Simulation summary

The Lomer edge dislocation in GaAs [F-43m] (Burgers vector 1/2⟨110⟩, line along ⟨110⟩, glide plane (001), core structure: 5/7 ring, dipole array with cores 20 Å apart) was studied in r2SCAN meta-GGA (remark: not checked against measurements; the crystal between the cell's cores is strongly sheared), where its length of the most compressed Ga-As bond, As core equals 2.36 angstrom, its maximum Ga–As bond length at the As core equals 2.66 angstrom and its d(As-As) at the As core equals 2.49 angstrom.